Calculated properties

r2SCAN+rVV10 with HSE06 band edges run on Fm-3m CdO(100) on P63/mmc MoSe2(0001) finished: E_v(CdO) - E_v(MoSe2) = -0.265 eV, E_c(CdO) - E_c(MoSe2) = -0.788 eV
r2SCAN+rVV10 with HSE06 band edges run on cubic CaF2(111)/orthorhombic Y3TaO7(110) interface finished: E_v(CaF2) - E_v(Y3TaO7) = -2.93 eV, E_c(CaF2) - E_c(Y3TaO7) = 1.50 eV
r2SCAN+rVV10 with HSE06 band edges run on C2/m Ga2O3(100) on F-43m CuI(110), fit 2 finished: E_v(Ga2O3) - E_v(CuI) = -2.98 eV, E_c(Ga2O3) - E_c(CuI) = -1.36 eV; vs measured: the interface of CuI with Ga2O3 (β): valence band offset 0.25 eV (in size, XPS); the interface of Ga2O3 with CuI: conduction band offset 1.25 eV (in size, XPS Kraut method)
r2SCAN+rVV10 with HSE06 band edges run on F-43m ZnSe(111)A on P-3m1 CaCd2Sb2(0001), fit 2 finished: E_v(ZnSe) - E_v(CaCd2Sb2) = -1.12 eV, E_c(ZnSe) - E_c(CaCd2Sb2) = 0.640 eV
r2SCAN+rVV10 with HSE06 band edges run on cubic NaF(100)/tetragonal Ba2ZrO4(001) interface finished: E_v(NaF) - E_v(Ba2ZrO4) = -3.62 eV, E_c(NaF) - E_c(Ba2ZrO4) = 0.601 eV
r2SCAN+rVV10 with HSE06 band edges run on cubic CdSe(110)/cubic CuI(110) interface finished: E_v(CdSe) - E_v(CuI) = -0.621 eV, E_c(CdSe) - E_c(CuI) = -1.79 eV
r2SCAN+rVV10 with HSE06 band edges run on cubic LiH(100)/cubic Cu3NbS4(100) interface finished: E_v(LiH) - E_v(Cu3NbS4) = 0.244 eV, E_c(LiH) - E_c(Cu3NbS4) = 1.63 eV
r2SCAN+rVV10 with HSE06 band edges run on Fm-3m CaF2(110) on I-42d AgAlTe2(101) finished: E_v(CaF2) - E_v(AgAlTe2) = -3.95 eV, E_c(CaF2) - E_c(AgAlTe2) = 3.58 eV